Compound, Symmetry, System, Theory, Einstein frequency along the stiffest axis (all other atoms fixed) [cm⁻¹]
4H-SiC, P63mc, "B on Si's site next to S on C's site, 4H polytype, charge 0, C3v symmetry, atom: the defect's B, with 3 C and 1 S as neighbours", PBEsol at r2SCAN's lattice, 692